{"formula": "Mo", "sg": "Im-3m", "case": "dissolved Be", "xc": "RPBE on r²SCAN geometries", "remark": "the same calculation in r2SCAN missed its lab check on differences between solutes", "equilibrium E_a for diffusion via vacancies, from the ground-state site [eV]": 3.95}
{"formula": "zinc-blende GaAs", "sg": "F-43m", "case": "Sn on As's site, charge 0, spin 1/2, about C1 symmetry, nucleus: As with 4 Ga at 2.43 to 2.46 Å, 4.09 Å from the atom with the most spin", "xc": "HSE06", "remark": "probably depends on the cell's size; sensitive to the k-mesh", "C_Q(⁷⁵As) [MHz]": 9.86, "asymmetry of the EFG tensor": 0.75, "net unpaired spin inside the atomic Voronoi polyhedron [electrons]": 0.027, "p contribution to the site's PAW-sphere spin magnetisation [electrons]": 0.015, "d-orbital spin population in the atom's PAW sphere [electrons]": 0.001}